Calculated properties

crystal	symmetry	theory	root-mean-square displacement of nitrogen atoms along a at 298 K [Å]	rms displacement u$_{rms}$ of N along [010] at T = 298 K [Å]	root-mean-square displacement of nitrogen along the c axis at 298 K [Å]	root-mean-square displacement of hydrogen atoms along a at 298 K [Å]	rms displacement u$_{rms}$ of H along [010] at T = 298 K [Å]	root-mean-square displacement of hydrogen along the c axis at 298 K [Å]
C$_{4}$H$_{10}$N$_{2}$O$_{10}$Zn	C2/c, monoclinic	r2SCAN+rVV10	0.140	0.149	0.163	0.189	0.206	0.187